DFT results

BaSrAsBr (R3m, no. 160)
functional: vdW-DF2
mean electron mass: 0.23 m_e

CoNiAl₂ (P4/mmm, no. 123), using the CoNiZn₂ cell parameters
functional: r2SCAN
density of states within about 0.2 eV of the Fermi level: 0.302 states/eV per atom
mean Fermi velocity: 6.234 10⁵ m/s

Zr₂PtS₆ (P3̄m1, no. 164), +2% [11̄00] uniaxial strain
functional: LAK
calculated band gap: 1.02 eV

PbSi5C6 (P-4m2)
functional: M11
calculated smallest direct gap: 6.499 eV

ScMgAl (Imma, no. 74)
functional: SevenNet-0 (machine-learned potential)
energy of formation: -0.25 eV/atom

ordered W₀.₂₅Mo₀.₇₅Te₂ (Imm2, no. 44)
functional: rVV10
bulk modulus: 40 GPa

Ta₂PdAuAl₂ (C2/m, no. 12)
functional: r2SCAN
energy of formation: -0.39 eV/atom

Sr₃In (P4/mmm, no. 123)
functional: HSE06
density of states within about 0.2 eV of the Fermi level: 0.787 states/eV per atom
mean Fermi velocity: 4.051 10⁵ m/s

chalcopyrite CdSnAs₂ (I4̄2d, no. 122), -1.5% (100) biaxial strain, out-of-plane dimension fixed
functional: r2SCAN
remark: doubtful: the gap is so narrow that the bands may be crossed or inverted
calculated smallest direct gap: 0.032 eV
measured: unstrained CdSnAs2 (chalcopyrite, I-42d): band gap = 0.26 eV

Sc₃Ag₂Zn₃ (P6̄2m, no. 189)
functional: TM
calculated band gap: 0.00 eV

Hg₂Pb₂AsP₂Sb (C2, no. 5)
functional: SCAN+rVV10
density of states within about 0.2 eV of the Fermi level: 0.118 states/eV per atom

Zr₄AlGe (I422, no. 97)
functional: r2SCAN
lowest optical phonon at the zone centre (negative if imaginary): 106.2 cm⁻¹